According to r²SCAN ΔSCF on r²SCAN+rVV10 geometries, a C atom (in C9H17HfN2; bonded to H, 2 C and Hf; one of 5 alike) of reacted HfCp(NMe2)3 (split into C9H17FHfN2 (with F from the slab, with no bond to the surface) and C2H6N (on Si)) on F-covered Si(100)-p(2×1) with all dimers doubly occupied (one F per dimer Si) (at a coverage of 0.85/nm²) (remark: not checked against measurements; other products may be lower) has a shift in carbon 1s binding energy from that of carbon bonded to H, 2 C and Hf in gaseous cyclopentadienyltris(dimethylamido)hafnium of 0.48 eV, an initial-state part of the C 1s shift (relative to C bonded to H, 2 C and Hf in gaseous HfCp(NMe2)3) of 1.37 eV and a final-state effect on the C 1s binding-energy shift with respect to C bonded to H, 2 C and Hf in gaseous cyclopentadienyltris(dimethylamido)hafnium of -0.89 eV.
According to HSE06 ΔSCF on r²SCAN+rVV10 geometries, a C atom (in C6H19N3OTa; bonded to 3 H and N; one of 6 alike) of the adsorbed product of the step O-Ta(NMe2)4* + H2O → O-Ta(NMe2)3(OH)* + HNMe2 (earlier: Ta(NMe2)5 binds at O-H and loses NMe2 as HNMe2) on hydroxylated monoclinic HfO2(-111), with 2.3 terminal OH and 2.3 bridging OH per nm² (coverage 0.76 per nm²) (remark: not checked against measurements; the product may have lower forms) has a C 1s core-level shift vs. C bonded to 3 H and N in gas-phase Ta(NMe2)5 of -0.16 eV.
According to r²SCAN ΔSCF on r²SCAN+rVV10 geometries, a C atom (in C6H18HfN3; bonded to 3 H and N; one of 6 alike) of the adsorbed product of the step O-H* + Hf(NMe2)4 → O-Hf(NMe2)3* + HNMe2 on hydroxylated w-ZnO(0001) with a bridging OH coverage of 5.6 nm⁻² (at a coverage of 0.92/nm²) (remark: not checked against measurements; the slab has an unscreened polarization field; the product may have lower forms) has a core-level C 1s binding-energy shift relative to C bonded to 3 H and N in gaseous Hf(NMe2)4, a mean over 8 such atoms of -1.94 eV, an initial-state effect on the C 1s CLBE shift, referenced to C bonded to 3 H and N in Hf(NMe2)4 vapor, mean over 8 such atoms of -1.14 eV and a final-state (screening) contribution to the C 1s core-level shift relative to C bonded to 3 H and N in gaseous Hf(NMe2)4, a mean over 8 such atoms of -0.80 eV.
According to r²SCAN ΔSCF on r²SCAN+rVV10 geometries, a C atom (in a molecule with no bond to the surface; bonded to 2 H, C and P) of intact adsorbed BuPO3H2 on hydroxyl-covered (0001) face of alpha-Al$_2$O$_3$ bearing 15.3 bridged OH groups per square nanometre (at a coverage of 0.73/nm²) (remark: not checked against measurements) has a core-level C 1s binding-energy shift (relative to C bonded to 2 H, C and P in gaseous BuPO3H2) of -1.30 eV, an initial-state part of the C 1s shift (relative to C bonded to 2 H, C and P in gaseous BuPO3H2) of -0.58 eV and a final-state (screening) part of the C 1s shift (relative to C bonded to 2 H, C and P in gaseous BuPO3H2) of -0.72 eV.
According to r²SCAN ΔSCF on r²SCAN+rVV10 geometries, a C atom (in C4H9O2Sb; bonded to 2 H, O and C) of the adsorbed product of the step O-Sb(OEt)2* + H → O-Sb(OEt)(OCHMe)* + H2 (earlier: Sb(OEt)3 binds at O-H and loses OEt as EtOH) on SiO$_2$(101) (α-cristobalite, single SiOH: 4.9 nm⁻²) (at a coverage of 0.61/nm²) (remark: not checked against measurements; the product may have lower forms; less sure, as electrons probably drifted into a level that the hole pulls down) has a core-level C 1s binding-energy shift (relative to C bonded to 2 H, O and C in gaseous Sb(OEt)3) of 0.19 eV and a final-state (screening) part of the C 1s shift (relative to C bonded to 2 H, O and C in gaseous Sb(OEt)3) of -0.50 eV.
At the HSE06 ΔSCF on r²SCAN+rVV10 geometries level, a C atom (in CH3O; bonded to 3 H and O) of reacted SiMe3(OMe) (split into C3H9Si (on O) and CH3O (on Zr)) on bare monoclinic ZrO2(-111) (coverage 0.75 per nm²) (remark: not checked against measurements; other products may be lower) shows a C 1s core-level shift vs. C bonded to 3 H and O in gas-phase SiMe3(OMe) of -1.03 eV.
At the PBEsol ΔSCF on r²SCAN+rVV10 geometries level, a C atom (bonded to H and 2 C, and to 2 Co of the surface) of intact adsorbed CoCp2 on Co(0001) (clean surface) (at a coverage of 1.19/nm²) (remark: not checked against measurements; partly dissociated, with a bond stretched by over 18%; at best metastable, as a reacted form is lower) shows a shift in C 1s core ionisation energy (binding energy plus adsorbate-free surface work function) relative to carbon attached to 4 H in CH$_4$ gas of -1.10 eV.
At the PBEsol ΔSCF on r²SCAN+rVV10 geometries level, a C atom (bonded to N and 3 C; one of 2 alike) of intact adsorbed W(NtBu)2(NMe2)2 on Mo(110) (clean surface) (at a coverage of 0.65/nm²) (remark: not checked against measurements; partly dissociated, with a bond stretched by over 18%; at best metastable, as a reacted form is lower) shows a core-level C 1s binding-energy shift (relative to C bonded to N and 3 C in gaseous W(NtBu)2(NMe2)2, after adding the adsorbate-free surface's work function) of -0.36 eV.
At the HSE06 ΔSCF on r²SCAN+rVV10 geometries level, a C atom (bonded to 3 H and C; C-C 1.51 Å) of intact adsorbed GaEt3 on clean β-Si$_3$N$_4$(0001) slab (at a coverage of 0.67/nm²) (remark: not checked against measurements; the surface is metastable, as it has a lower form; partly dissociated, with a bond stretched by over 18%; at best metastable, as a reacted form is lower) shows a C 1s core-level shift with respect to C bound to 3 H and one C in gas-phase triethylgallium of 0.96 eV.
According to RPBE ΔSCF on r²SCAN+rVV10 geometries, a C atom (bonded to 3 H and C; one of 12 alike) of intact adsorbed Hf(OtBu)4 on (2×2)-O_hcp/Ru(0001) at θ_O = 0.25 (at a coverage of 0.57/nm²) (remark: not checked against measurements; a bond of the surface opens) has a core-level C 1s binding-energy shift (relative to C bonded to 3 H and C in gaseous Hf(OtBu)4, after adding the adsorbate-free surface's work function) of -0.23 eV.
At the PBEsol ΔSCF on r²SCAN+rVV10 geometries level, a C atom (bonded to H, 2 C and Ru; one of 5 alike) of intact adsorbed RuCp2 on bare NiSi(010), in the setting Pnma, whose b is the shortest axis (coverage 0.89 per nm²) (remark: not checked against measurements; the thin slab distorts; the surface is metastable, as it has a lower form; partly dissociated, with a bond stretched by over 18%) shows a work-function-corrected C 1s BE shift (adsorbate-free surface Φ added) relative to C bonded to H, 2 C and Ru in gas-phase Ru(C5H5)2 of -0.52 eV.
According to PBEsol ΔSCF on r²SCAN+rVV10 geometries, a C atom (bonded to 3 H and N; one of 8 alike) of intact adsorbed Hf(NMe2)4 on bare Pd(111) (coverage 0.95 per nm²) (remark: not checked against measurements) has a core-level C 1s binding-energy shift (relative to C bonded to 3 H and N in gaseous Hf(NMe2)4, a mean over 8 such atoms, after adding the adsorbate-free surface's work function) of -0.77 eV.
According to r²SCAN ΔSCF on r²SCAN+rVV10 geometries, a C atom (in CO; bonded to O, and to 3 Ni of the surface) of the adsorbed product of the step CoCp(CO)2 → Co(C5H5)(CO)* + CO* on bare Ni(111) (coverage 1.20 per nm²) (remark: not checked against measurements; the product may have lower forms) has a C 1s binding energy shift vs. C bound to O and Co in gaseous CpCo(CO)2 (adsorbate-free surface's work function added) of -2.62 eV, an initial-state part of the C 1s shift (relative to C bonded to O and Co in gaseous CoCp(CO)2, after adding the adsorbate-free surface's work function) of 0.45 eV and a final-state (screening) part of the C 1s shift (relative to C bonded to O and Co in gaseous CoCp(CO)2, after adding the adsorbate-free surface's work function) of -3.07 eV.
At the r²SCAN ΔSCF on r²SCAN+rVV10 geometries level, a C atom (in C2H5; bonded to 3 H and C; 2.7 Å above the adsorbate-free surface's top heavy atom) of reacted AlEt3 (split into C2H5Al (on Ga and N) and 2 × C2H5 (on Ga)) on clean (10$\bar{1}$0) surface of GaN (at a coverage of 1.01/nm²) (remark: not checked against measurements; other products may be lower) shows a C 1s CLS (zero at C attached to 3 H and C in gas-phase AlEt3) of -1.08 eV, an initial-state contribution to the C 1s core-level shift relative to C bonded to 3 H and C in gaseous AlEt3 of 0.28 eV and a CLS_FS of C 1s with respect to C bonded to 3 H and C in gaseous AlEt3 of -1.36 eV.
At the r²SCAN ΔSCF on r²SCAN+rVV10 geometries level, a C atom (in C2H5; bonded to 2 H and C, and to O of the surface) of reacted AlEt3 (split into C4H10Al (on Cu and O) and C2H5O (with O from the slab, with no bond to the surface)) on clean (111) surface of Cu$_2$O (at a coverage of 0.81/nm²) (remark: not checked against measurements; another termination may be more stable; the surface is metastable, as it has a lower form; other products may be lower; less sure, as electrons probably drifted into a level that the hole pulls down) shows a binding-energy shift ΔE$_B$ of the C 1s level relative to C with 2 H, C and Al as neighbors in gaseous Et3Al of 2.40 eV and a core-hole screening contribution to the C 1s BE shift, referenced to C bonded to 2 H, C and Al in gaseous Al(C2H5)3 of -1.01 eV.
According to PBEsol ΔSCF on r²SCAN+rVV10 geometries, a C atom (in C2H6N; bonded to 3 H and N; one of 2 alike) of reacted ZrCp(NMe2)3 (split into C9H17N2Zr (on Si and Ti) and C2H6N (on Ti)) on clean C54-TiSi$_2$(001) slab (at a coverage of 0.64/nm²) (remark: not checked against measurements; the thin slab distorts; the surface is metastable, as it has a lower form; other products may be lower) has a C 1s BE shift (adsorbate-free surface WF added, ref. C bonded to 3 H and N in ZrCp(NMe2)3 gas) of -1.60 eV.
At the r²SCAN ΔSCF on r²SCAN+rVV10 geometries level, a C atom (in C6H15O3Ti; bonded to 3 H and C; one of 4 alike) of the adsorbed product of the step O-Ti(OiPr)3* + H2O → O-Ti(OH)(OiPr)2* + iPrOH (earlier: Ti(OiPr)4 binds at O-H and loses OiPr as iPrOH) on a-InGaZnO$_4$ with OH coverage of 6.9 nm⁻² (at a coverage of 0.86/nm²) (remark: not checked against measurements; one small patch, and a learned potential made the glass; the surface is metastable, as it has a lower form; the product may have lower forms) shows a core-level C 1s binding-energy shift (relative to C bonded to 3 H and C in gaseous Ti(OiPr)4) of -0.35 eV, an initial-state part of the C 1s shift (relative to C bonded to 3 H and C in gaseous Ti(OiPr)4) of 0.38 eV and a final-state (screening) part of the C 1s shift (relative to C bonded to 3 H and C in gaseous Ti(OiPr)4) of -0.73 eV.
At the r²SCAN ΔSCF level, a germanium–magnesium defect pair (Ge$_{C}$–Mg$_{C}$) in cubic diamond (C) (charge 0, atom: C with 3 C at 1.48 to 1.63 Å, 1 Mg at 1.83 Å and 1 Ge at 2.33 Å, 1.8 Å from the defect) (remark: such values missed their lab check; one k-point can split like atoms by about 0.3 eV) shows a C 1s binding energy shift with respect to the pristine bulk of -1.88 eV, a C 1s initial-state CLS vs. defect-free bulk of -1.54 eV and a ΔE$_B$(C 1s) due to final-state effects (vs. the pristine host) of -0.34 eV.
According to PBEsol ΔSCF on r²SCAN+rVV10 geometries, a C atom (in C7H9; bonded to 3 C) of the adsorbed product of the step Ru(EtCp)2 → Ru(EtCp)* + EtCp* on (111) surface of iridium with 25% of its fcc hollows occupied by oxygen in a 2×2 superstructure (at a coverage of 0.98/nm²) (remark: not checked against measurements; the product may have lower forms) has a core-level C 1s binding-energy shift (relative to C bonded to 3 C and Ru in gaseous Ru(EtCp)2, after adding the adsorbate-free surface's work function) of -0.71 eV.
According to r²SCAN ΔSCF on r²SCAN+rVV10 geometries, a C atom (bonded to 4 Cl) of intact adsorbed CCl4 on Cu(111) (clean surface) (at a coverage of 1.14/nm²) (remark: not checked against measurements; at best metastable, as a reacted form is lower) has a shift in C 1s core ionisation energy (binding energy plus adsorbate-free surface work function) relative to carbon attached to 4 Cl in CCl$_4$ gas of -3.39 eV, a carbon 1s chemical shift (initial-state part, relative to carbon bonded to 4 Cl in CCl$_4$ vapour, after adding the work function of the surface without adsorbates) of 0.68 eV and a final-state (FS) term of the C 1s CLS (ref. C bound to 4 Cl in CCl$_4$ gas, adsorbate-free surface WF added) of -4.07 eV.
At the r²SCAN ΔSCF on r²SCAN+rVV10 geometries level, a C atom (in C2H6In; bonded to 3 H and In; one of 2 alike) of the adsorbed product of the step O-H* + InMe3 → O-InMe2* + CH4 on GaAs(110), with one OH on each top Ga and one H on each top As (coverage 0.74 per nm²) (remark: not checked against measurements; the surface is metastable, as it has a lower form; the product may have lower forms) shows a C 1s core-electron binding energy shift (ΔCEBE) from C attached to 3 H and one In in gaseous Me3In of -1.13 eV, an initial-state term of the C 1s BE shift, ref. C bonded to 3 H and In in gaseous InMe3 of 0.13 eV and a relaxation contribution to the C 1s BE shift relative to C bonded to 3 H and In in the free InMe3 molecule of -1.26 eV.
According to r²SCAN ΔSCF on r²SCAN+rVV10 geometries, a C atom (bonded to O and Co, and to Ta of the surface; one of 4 alike) of intact adsorbed dicobalt hexacarbonyl tert-butylacetylene on distorted form of the adsorbate-free c-TaN(100) surface (at a coverage of 0.65/nm²) (remark: not checked against measurements; the thin slab distorts; the surface is metastable, as it has a lower form; a lower magnetic state wasn't used; partly dissociated, with a bond stretched by over 18%; the slab is probably too thin, so it may be 0.4 eV off) has a core-level C 1s binding-energy shift (relative to C bonded to O and Co in gaseous CCTBA, a mean over 6 such atoms, after adding the adsorbate-free surface's work function) of -4.93 eV, an initial-state part of the C 1s shift (relative to C bonded to O and Co in gaseous CCTBA, a mean over 6 such atoms, after adding the adsorbate-free surface's work function) of -1.72 eV and a final-state (screening) part of the C 1s shift (relative to C bonded to O and Co in gaseous CCTBA, a mean over 6 such atoms, after adding the adsorbate-free surface's work function) of -3.21 eV.
At the r²SCAN ΔSCF on HSE06 geometries level, a C atom (bonded to 1 C at 1.56 Å and 3 Si at 1.92 to 1.95 Å; 1.7 Å from the defect's centre; 2.4 Å into the 4H-SiC from the interface) at a Si vacancy (charge +1; spin moment 1 μB; 3.8 Å into the 4H-SiC from the interface) in a stack of 4H-SiC(11$\bar{2}$0) with an overlayer of SiO$_2$ (remark: atoms' shifts narrowly missed their lab check; one small model of the interface; the mean of any spin-split line; atoms move off their sites) shows a ΔBE (C 1s, same atom, with defect minus without) of 1.06 eV.
According to PBEsol ΔSCF on r²SCAN+rVV10 geometries, a C atom (bonded to H, 2 C and Ru; one of 9 alike) of intact adsorbed RuCp2 on bare Ge(100), with buckled dimers (p(2×2)) (coverage 0.78 per nm²) (remark: not checked against measurements; partly dissociated, with a bond stretched by over 18%) has a core-level C 1s binding-energy shift (relative to C bonded to H, 2 C and Ru in gaseous RuCp2) of -0.49 eV.